First-principles data

* Pb<sub>3</sub>Sr<sub>5</sub>F (Fmmm), oxygen substitutional on fluorine (O<sub>F</sub>), 1 out of 4: DFT (PBEsol) density of states N(E) averaged over approximately E<sub>F</sub> ± 0.4 eV 0.612 states/eV per atom
* CaPd2Ag4 (I4/mmm), neutral Ag interstitial, 28-atom cell: DFT-LDA density of states N(E) averaged over approximately E<sub>F</sub> ± 0.4 eV 0.353 states/eV per atom
* Co<sub>5</sub>RuTa<sub>2</sub> (Cmmm): DFT (PBEsol) density of states N(E) averaged over approximately E<sub>F</sub> ± 0.4 eV 1.093 states/eV per atom, G<sub>VRH</sub> 140.5 GPa, Young's modulus (Voigt–Reuss–Hill average) 360.6 GPa, Poisson's ratio from the Hill-averaged bulk and shear moduli 0.284, longitudinal sound velocity v<sub>l</sub> (polycrystalline) 5.973 km/s, aggregate shear-wave velocity V<sub>S</sub> 3.283 km/s
* Ga<sub>2</sub>InCa<sub>5</sub> (Fmmm), neutral indium-on-calcium antisite defect (In<sub>Ca</sub>) (14-fold site), 32-atom simulation cell: r2SCAN+SOC density of states N(E) averaged over approximately E<sub>F</sub> ± 0.4 eV 0.658 states/eV per atom
* GaIn<sub>2</sub>Sb<sub>3</sub> (C2/m), tin substitutional on gallium (Sn<sub>Ga</sub>), 1 out of 4: HISS density of states N(E) averaged over approximately E<sub>F</sub> ± 0.4 eV 0.285 states/eV per atom
* Mo<sub>3</sub>TiS<sub>7</sub>Se (Pm), neutral sulfur monovacancy (V<sub>S</sub>) (site 7 of 7), 24-atom simulation cell: vdW-DF-cx density of states N(E) averaged over approximately E<sub>F</sub> ± 0.4 eV 0.416 states/eV per atom
* CrZrBa<sub>2</sub>O<sub>6</sub> (Fm-3m), indium substitutional on chromium (In<sub>Cr</sub>), 1 out of 4: r2SCAN+rVV10 density of states N(E) averaged over approximately E<sub>F</sub> ± 0.4 eV 0.178 states/eV per atom, degree of spin polarisation around E<sub>F</sub> 95.76 %, total magnetic moment per cell 5 Bohr magnetons, largest on-site spin moment 1.583 Bohr magnetons
* Ge7Si4C3 (R3m), neutral Si vacancy (site 2 of 4), 42-atom cell: GFN1-xTB (tight binding) density of states N(E) averaged over approximately E<sub>F</sub> ± 0.4 eV 0.189 states/eV per atom
* GaCoRuTa (F-43m), neutral ruthenium monovacancy (V<sub>Ru</sub>), 32-atom simulation cell: r2SCAN+rVV10 density of states N(E) averaged over approximately E<sub>F</sub> ± 0.4 eV 0.380 states/eV per atom, degree of spin polarisation around E<sub>F</sub> 76.09 %, total magnetic moment per cell 6.013 Bohr magnetons, largest on-site spin moment 1.137 Bohr magnetons
* NbTa<sub>3</sub>Ti<sub>4</sub>C<sub>8</sub> (C2/m), phosphorus substitutional on carbon (P<sub>C</sub>) (site 2 of 4), doped with 12.5% phosphorus: SCAN+rVV10 density of states N(E) averaged over approximately E<sub>F</sub> ± 0.4 eV 0.341 states/eV per atom
* TiHf<sub>2</sub>Si<sub>2</sub> (P4/mbm), neutral silicon monovacancy (V<sub>Si</sub>), 30-atom simulation cell: DFT (r2SCAN) density of states N(E) averaged over approximately E<sub>F</sub> ± 0.4 eV 0.818 states/eV per atom
* Y5InGa2 (Fmmm): DFT-LDA density of states N(E) averaged over approximately E<sub>F</sub> ± 0.4 eV 1.087 states/eV per atom
* HfCu<sub>2</sub>P<sub>2</sub> (P-3m1), tantalum substitutional on hafnium (Ta<sub>Hf</sub>), 1 out of 6: AM05 density of states N(E) averaged over approximately E<sub>F</sub> ± 0.4 eV 0.228 states/eV per atom
* CuY<sub>2</sub>Mg<sub>3</sub> (P6<sub>3</sub>/mmc): optB86b-vdW density of states N(E) averaged over approximately E<sub>F</sub> ± 0.4 eV 1.049 states/eV per atom
* L12 Pt3In (Pm-3m), As substituting for In, 12.5% As: DFT (PBEsol) density of states N(E) averaged over approximately E<sub>F</sub> ± 0.4 eV 0.621 states/eV per atom
* W<sub>3</sub>Ti<sub>2</sub>C<sub>2</sub>N<sub>3</sub> (P3m1), fluorine substitutional on carbon (F<sub>C</sub>) (next to 6 W), 1 out of 8: DFT (PBEsol) density of states N(E) averaged over approximately E<sub>F</sub> ± 0.4 eV 0.478 states/eV per atom, total magnetic moment per cell 0.001 Bohr magnetons, largest on-site spin moment 0.000 Bohr magnetons
* Ti3VC2 (P63/mmc): HISS (remark: doubtful: the cell's symmetry or starting geometry may have kept it from a lower structure) density of states N(E) averaged over approximately E<sub>F</sub> ± 0.4 eV 0.405 states/eV per atom
* Cu<sub>3</sub>PtSr<sub>2</sub>As<sub>4</sub> (P-4m2), lead substitutional on arsenic (Pb<sub>As</sub>) (site 2 of 3), doped with 12.5% lead: hybrid DFT (HSE06) density of states N(E) averaged over approximately E<sub>F</sub> ± 0.4 eV 0.276 states/eV per atom
* Rh<sub>3</sub>BaGe<sub>2</sub> (P6/mmm): optB88-vdW (remark: doubtful) density of states N(E) averaged over approximately E<sub>F</sub> ± 0.4 eV 0.447 states/eV per atom
* Al<sub>3</sub>Ru<sub>4</sub>W (I4/mmm): DFT (r2SCAN) density of states N(E) averaged over approximately E<sub>F</sub> ± 0.4 eV 0.341 states/eV per atom
* Cu<sub>3</sub>Ti (P6<sub>3</sub>/mmc), manganese substitutional on copper (Mn<sub>Cu</sub>), 1 out of 18: r2SCAN+rVV10 density of states N(E) averaged over approximately E<sub>F</sub> ± 0.4 eV 0.754 states/eV per atom
* La6AgGa (C2/m), Pt substituting for Ag, 1 in 4: DFT (PBEsol) density of states N(E) averaged over approximately E<sub>F</sub> ± 0.4 eV 1.194 states/eV per atom
* Mn<sub>4</sub>VHf (F-43m), tantalum substitutional on hafnium (Ta<sub>Hf</sub>), 1 out of 4: vdW-DF2 density of states N(E) averaged over approximately E<sub>F</sub> ± 0.4 eV 1.484 states/eV per atom, degree of spin polarisation around E<sub>F</sub> 1.08 %
* Ir<sub>4</sub>Mg<sub>8</sub>Sr (I4/mmm): hybrid DFT (HSE06) density of states N(E) averaged over approximately E<sub>F</sub> ± 0.4 eV 0.453 states/eV per atom
* ZrNbW4 (F-43m): DFT (r2SCAN) density of states N(E) averaged over approximately E<sub>F</sub> ± 0.4 eV 0.527 states/eV per atom
* Ge2 Nb1 Sb2 V1 (P4mm, #99), v_Nb^× defect, calculated in a cell of 24 atoms: DFT (PBEsol) density of states N(E) averaged over approximately E<sub>F</sub> ± 0.4 eV 0.408 states/eV per atom
* SnZn<sub>4</sub>Au<sub>3</sub>Sr<sub>2</sub> (P-4m2), barium substitutional on strontium (Ba<sub>Sr</sub>), doped with 25% barium: DFT-LDA density of states N(E) averaged over approximately E<sub>F</sub> ± 0.4 eV 0.467 states/eV per atom
* GeSiCSn (Pm), neutral tin monovacancy (V<sub>Sn</sub>) (site 2 of 2), 32-atom simulation cell: DFT-LDA density of states N(E) averaged over approximately E<sub>F</sub> ± 0.4 eV 0.225 states/eV per atom
* MoSnS<sub>2</sub>Se<sub>2</sub> (P1), phosphorus substitutional on sulfur (P<sub>S</sub>) (site 1 of 4), 1 out of 12: rVV10 density of states N(E) averaged over approximately E<sub>F</sub> ± 0.4 eV 0.352 states/eV per atom
* A15 Nb<sub>3</sub>Si, cobalt substitutional on niobium (Co<sub>Nb</sub>), 1 out of 24: hybrid DFT (HSE06) density of states N(E) averaged over approximately E<sub>F</sub> ± 0.4 eV 0.724 states/eV per atom
* Au<sub>4</sub>AgMgCa (I-4m2): HSE12s density of states N(E) averaged over approximately E<sub>F</sub> ± 0.4 eV 0.285 states/eV per atom, mixing energy relative to CaMgAg<sub>5</sub> and CaMgAu<sub>5</sub> in the I-4m2 structure -38.83 meV per atom
* Ga<sub>5</sub>InAg (P4/mmm), palladium substitutional on silver (Pd<sub>Ag</sub>), 1 out of 8: hybrid DFT (HSE06) density of states N(E) averaged over approximately E<sub>F</sub> ± 0.4 eV 0.315 states/eV per atom